Calculated properties

formula, space group, method, result
AgRhF6, P21/c, r2SCAN meta-GGA, incompressibility 28 GPa
CaBiMn2O6, Pmn21, r2SCAN+U, on-site magnetic moment m_Mn 3.15 Bohr magnetons